Calculated properties

Crystal & Case & Method & Remark & Result \\
\hline
clean (110)-oriented In$_{0.5}$Ga$_{0.5}$As surface & C atom (bonded to 3 F and C; one of 2 alike) of intact adsorbed hexafluoroacetylacetone (enol), coverage 0.69 × 10¹⁴ cm⁻² & r2SCAN+rVV10 & the alloy is an ordered stand-in & smallest bonded C–F distance 1.34 Å; C-F bond length (max) 1.37 Å; d(C–C) 1.52 Å; perpendicular height above the outermost heavy atom of the adsorbate-free substrate 2.3 Å \\
clean m-ZrO$_{2}$($\bar{1}$11) & C atom (bonded to 2 F and C, and to O of the surface) of intact adsorbed hexafluorobutadiene, coverage 0.75 × 10¹⁴ cm⁻² & r2SCAN+rVV10 & at best metastable, as a reacted form is lower & smallest bonded C–F distance 1.36 Å; C-F bond length (max) 1.44 Å; d(C–C) 1.52 Å; C–O(surf) bond length 1.33 Å; perpendicular height above the outermost heavy atom of the adsorbate-free substrate 1.1 Å \\